DFT results

crystal; symmetry; case; method; calculated band gap [eV]
Ag2CdSe4; I41/a; at 6 GPa; r2SCAN+rVV10; 0.41
LaCuS2; Pmma; -; HSE06; 1.02